{"formula": "amorphous phase of GeS₂", "case": "reaction S-S + CH3OH → S-OCH3 + H-S of one molecule with one S-S bond, typical homopolar bond of 2.05 Å, target S with 1 S and 1 Ge neighbours, departing S with 1 S and 1 Ge neighbours, making 101° with the bond", "xc": "r²SCAN+rVV10", "remark": "this method missed its lab check on reaction energies; a learned potential made the glass", "energy of the product minus that of the free molecule plus the empty glass [eV]": 0.71}
{"formula": "H₂(ads) → 2 H(ads) on Mo(321) with 6.3 preadsorbed I atoms per nm²", "case": "slab area 1.11 × 10⁻¹⁴ cm² per cell", "xc": "optB88-vdW//rev-vdW-DF2", "remark": "not checked against measurements; an adsorbed state may be short-lived", "ΔE_rxn (species adsorbed separately) [eV]": -1.04}
{"formula": "AlN(101̄0) terminated by Al–NH₂ and N–H groups (one per surface Al and N, respectively)", "case": "reaction N-AlMeCl* + N → N-AlCl(CH2)* + NH (hydrogen abstraction by a radical; following N-H* + AlMe2Cl → N-AlMeCl* + CH4; the grafted Al is bonded to one N and one NH2 of the surface), simulation box cross-sectional area: 0.93 nm2", "xc": "HSE06-D3(BJ)//r²SCAN+rVV10", "remark": "not checked against measurements", "overall reaction energy ΔE (isolated reactants → isolated products) [eV]": 0.74}
{"formula": "the reaction CH3Cl* → CH3* + Cl* on Al-terminated Ni2Al3(10-11)", "xc": "RPBE//rev-vdW-DF2", "remark": "not checked against measurements", "ΔE_rxn (species adsorbed separately) [eV]": -2.59}
{"formula": "ZnF₂(110) with a single ZnF₂ unit added", "case": "ligand transfer F* + Sn(acac)2 → acac* + SnF(acac), which hands acac to the added Zn atom (originally bonded to 5 F), periodic surface cell, 1.65 nm² in area", "xc": "RPBE//r²SCAN+rVV10", "remark": "not checked against measurements", "overall reaction energy, separated reactants to separated products [eV]": -0.78, "reaction energy from the separated reactants to the adsorbed products, before desorption [eV]": -0.34, "desorption energy (E_des) of the gas-phase product [eV]": -0.44}
{"formula": "conversion of adsorbed CH₂C(O)CHC(CH)O and adsorbed oxygen into adsorbed CH₂C(O)CHC(C)O and adsorbed OH on Rh(100)", "xc": "rev-vdW-DF2", "remark": "not checked against measurements", "ΔE_rxn (species adsorbed separately) [eV]": -0.07}
{"formula": "the reaction CH3C(O)2CHC(CH2)O* → CH3C(O)2CHC(CH)O* + H* on Ir(100)", "xc": "r²SCAN+rVV10//rev-vdW-DF2", "remark": "not checked against measurements", "ΔE_rxn (species adsorbed separately) [eV]": -0.03}
{"formula": "SiH₂C(CH₃)(NCH₃)₂* → SiHC(CH₃)(NCH₃)₂* + H* on the Ni/Si-terminated NiSi(010) surface (lattice parameters b < a < c)", "xc": "RPBE//rev-vdW-DF2", "remark": "not checked against measurements", "ΔE_rxn (species adsorbed separately) [eV]": -0.13}
{"formula": "surface decomposition of CH₂OH* to HCHO* + H* on the Al termination of NiAl(100)", "xc": "r²SCAN+rVV10//rev-vdW-DF2", "remark": "not checked against measurements", "ΔE_rxn (species adsorbed separately) [eV]": -0.92}
{"formula": "SiClF₂* → SiClF* + F* on the Mo/Si-terminated (110) surface of tetragonal MoSi₂", "xc": "rev-vdW-DF2", "remark": "not checked against measurements", "ΔE_rxn (species adsorbed separately) [eV]": 0.65}
{"formula": "adsorbed CH₃CHCHC(CH₃)O → adsorbed CH₃CCHC(CH₃)O + adsorbed H on η2-CuAl(001) with Al/Cu termination, lattice axes labelled so that b < c < a", "xc": "RPBE//rev-vdW-DF2", "remark": "not checked against measurements", "ΔE_rxn (species adsorbed separately) [eV]": 0.97}
{"formula": "otherwise H-covered 4H-SiC(0001)", "case": "reaction GeH4(g) → GeH3* + H* (dissociative adsorption) at two neighbouring top atoms (bare Si and bare Si), slab model with a 0.98 nm² lateral cell", "xc": "rev-vdW-DF2//r²SCAN+rVV10", "remark": "not checked against measurements; its electronic state is in doubt", "E(product, best site found) − E(separated reactants) [eV]": -3.18}